formula; symmetry; case; functional; remark; result; experiment
BeTe2Zn; Cm, no. 8; substitutional copper impurity at the zinc site (site 2 of 2), 1 in 8; SevenNet-0+D3(BJ) (machine-learned potential); -; substitutional energy 0.78 eV; -
KS2Tb; R-3m, no. 166; -; DFT (PBEsol); -; total magnetic moment per atom 1.50 μ_B/atom; -
B2Ca2O7Si(100) surface; P-421m, no. 113; 7.1 Å film; DFT (PBEsol); -; ionization potential 5.91 eV; -
BaPdZn2; R3m; (11-20) surface, 8.8 Å film; r2SCAN meta-GGA; -; γ_surf 0.75 J m-2; -
H2PdZr2; -; slab cut parallel to the (100) plane, about 8 Å thick, with Br for the outermost H; HSE06 hybrid DFT; -; work function 3.61 eV; -
YCuPbS3; Pnma; Sb substituting for Pb, 1 in 8; r2SCAN meta-GGA; doubtful: the cells may differ in a second way, such as a distortion that only some of them made, so their differences needn't come from the stated change; substitutional energy 2.06 eV; -
Cu2O2Sr; I41/amd, no. 141; -; DD-r2SCANH; -; "computed widest gap in the density of states around EF 3.588 eV; computed highest occupied to lowest unoccupied eigenvalue gap 3.588 eV"; optical gap = 3.3 eV (tetragonal, direct, approximate)
GaSi3Sr4; Pmm2, no. 25; substitutional lead impurity at the gallium site, 1 in 4; r2SCAN+rVV10; doubtful: the average over energy may be far from the value at the Fermi level itself, and can even change the other way; density of states within about 0.4 eV of the Fermi energy 0.310 states/eV per atom; -